PET-MAD corrected by r²SCAN, by heating in classical dynamics predicts that sodium tungsten oxide (NaWO₃) [No. 221] (temperature: 1200) has a T_s (first symmetry-changing transition of the MD-averaged structure, DFT-corrected ML potential) of 112 K.